Calculated properties

At the r2SCAN and r2SCAN+rVV10 level, CsNiCl3-type cesium cadmium bromide shows a high-frequency relative permittivity of 3.31, a vibrational part of the static dielectric constant of 4.77, a refractive index n of 1.82, a birefringence magnitude of 0.039, a normal-incidence reflectivity from ε∞ of 0.084 and an electronic polarizability αe of 17.4 Å³ per formula unit. In experiments on it, the refractive index is 1.76 (hexagonal, at 1000 nm). According to r2SCAN+U and HSE06, monoclinic CsMo2O2(PO4)(P2O7) [P2/c] has a high-frequency relative permittivity of 2.88, a vibrational part of the static dielectric constant of 7.29, a refractive index n of 1.70, a birefringence magnitude of 0.095, a normal-incidence reflectivity from ε∞ of 0.067 and an electronic polarizability αe of 26.5 Å³ per formula unit. According to HSE06, tetragonal Al2SeS2 [I4_1md] has a high-frequency relative permittivity of 4.37, a refractive index n of 2.09, a birefringence magnitude of 0.043, a normal-incidence reflectivity from ε∞ of 0.125 and an electronic polarizability αe of 15.2 Å³ per formula unit. According to r2SCAN and r2SCAN+rVV10, Ca2CdAs2 [Cmc21] has a high-frequency relative permittivity of 9.22, a vibrational part of the static dielectric constant of 7.67, a refractive index n of 3.04, a birefringence magnitude of 0.091, a normal-incidence reflectivity from ε∞ of 0.254 and an electronic polarizability αe of 21.9 Å³ per formula unit. At the r2SCAN and r2SCAN+rVV10 level, TeO3 [C2/m] shows a high-frequency relative permittivity of 3.45, a vibrational part of the static dielectric constant of 3.35, a refractive index n of 1.86, a birefringence magnitude of 0.318, a normal-incidence reflectivity from ε∞ of 0.090 and an electronic polarizability αe of 5.80 Å³ per formula unit. At the r²SCAN level, NaCN2H [Pbcm] shows a high-frequency relative permittivity of 2.48, a vibrational part of the static dielectric constant of 3.33, a refractive index n of 1.57, a birefringence magnitude of 0.290, a normal-incidence reflectivity from ε∞ of 0.050 and an electronic polarizability αe of 4.55 Å³ per formula unit. At the HSE06 level, orthorhombic NaCeP2O7 [Pnma] shows a high-frequency relative permittivity of 2.72, a refractive index n of 1.65, a birefringence magnitude of 0.035, a normal-incidence reflectivity from ε∞ of 0.060 and an electronic polarizability αe of 12.6 Å³ per formula unit. According to HSE06, orthorhombic cesium metavanadate [Pbcm] has a high-frequency relative permittivity of 2.97, a refractive index n of 1.72, a birefringence magnitude of 0.059, a normal-incidence reflectivity from ε∞ of 0.071 and an electronic polarizability αe of 9.20 Å³ per formula unit. At the r²SCAN level, ZnTeO4 [Pbcn] shows a high-frequency relative permittivity of 4.42, a vibrational part of the static dielectric constant of 9.72, a refractive index n of 2.10, a birefringence magnitude of 0.041, a normal-incidence reflectivity from ε∞ of 0.126 and an electronic polarizability αe of 8.56 Å³ per formula unit. At the HSE06 level, LiSmP4O12 [C2/c] shows a high-frequency relative permittivity of 2.54, a refractive index n of 1.59, a birefringence magnitude of 0.015, a normal-incidence reflectivity from ε∞ of 0.052 and an electronic polarizability αe of 18.3 Å³ per formula unit. According to r2SCAN+U and HSE06, Ca2FeGaO5 [Pnma] has a high-frequency relative permittivity of 3.92, a vibrational part of the static dielectric constant of 11.8, a refractive index n of 1.98, a birefringence magnitude of 0.083, a normal-incidence reflectivity from ε∞ of 0.108 and an electronic polarizability αe of 13.0 Å³ per formula unit. At the r²SCAN level, monoclinic Zn3GeTe2F6 [C2] shows a high-frequency relative permittivity of 4.51, a vibrational part of the static dielectric constant of 5.46, a refractive index n of 2.12, a birefringence magnitude of 0.263, a normal-incidence reflectivity from ε∞ of 0.130 and an electronic polarizability αe of 26.3 Å³ per formula unit. At the r²SCAN level, orthorhombic Na3LiP2O7 [C222_1] shows a high-frequency relative permittivity of 2.32, a vibrational part of the static dielectric constant of 5.03, a refractive index n of 1.52, a birefringence magnitude of 0.009, a normal-incidence reflectivity from ε∞ of 0.043 and an electronic polarizability αe of 11.1 Å³ per formula unit. According to r2SCAN+U+rVV10 and HSE06, rhombohedral nickel(II) bromide [R-3m] has a high-frequency relative permittivity of 4.27, a vibrational part of the static dielectric constant of 1.77, a refractive index n of 2.07, a birefringence magnitude of 0.262, a normal-incidence reflectivity from ε∞ of 0.121 and an electronic polarizability αe of 8.85 Å³ per formula unit. At the HSE06 level, monoclinic CoInTiS3 [P2_1/m] shows a high-frequency relative permittivity of 11.3, a refractive index n of 3.36, a birefringence magnitude of 0.629, a normal-incidence reflectivity from ε∞ of 0.293 and an electronic polarizability αe of 22.7 Å³ per formula unit. According to r²SCAN, orthorhombic lithium orthothiostannate [Pnma] has a high-frequency relative permittivity of 4.16, a vibrational part of the static dielectric constant of 6.27, a refractive index n of 2.04, a birefringence magnitude of 0.139, a normal-incidence reflectivity from ε∞ of 0.117 and an electronic polarizability αe of 21.9 Å³ per formula unit.